Formula & Space group & System & Method & Result \\
\hline
Al3InSb4 & P-43m & - & PET-OMAD-S (machine-learned potential) & V/N 30.3 Å3/atom \\
Sn2Si2CGe3 & Pmm2 & Ga substituting for Sn (next to 2 C), 25% Ga & GGA-PBEsol & DOS within ~0.4 eV of E$_{F}$ 0.179 states/eV per atom \\
SnCO$_{4}$ & I$\bar{4}$ & (100) slab, 4.8 Å thick film & PBE+D3 & electron affinity χ 5.96 eV \\
TiSi & Cmmm & (100) surface, 9.0 Å film & MACE-MPA-0 (machine-learned potential) & E$_{surf}$ 1.80 J m-2 \\